Computed values

| Formula | Space group | Functional | Result |
|---|---|---|---|
| SrPtAl | P-62m | vdW-DF3-opt1 | volume 21.3 Å³/atom |
| ZrTa5Pt2 | P-4m2 | DFT (PBEsol) | calculated band gap 0.00 eV |